Simulation summary

## bare Cu(111), reaction [C2H5O]* + Hf(NEtMe)4 → NEtMe* + [C2H5O]Hf(NEtMe)3 (Hf(NEtMe)4 = tetrakis(ethylmethylamido)hafnium) at a full inhibitor layer of ethanol (bound by EtOH → C2H5O* + ½ H2; 4.7 per nm²), less one molecule per cell,, 1.48 nm² cell
r²SCAN+rVV10 results
Bader charge of the reacting Cu atom at the transition state: 0.24 e
Bader charge of the reacting O atom at the transition state: -1.25 e
Bader charge of the reacting Hf atom at the transition state: 2.47 e
Bader charge of the reacting N atom at the transition state: -1.09 e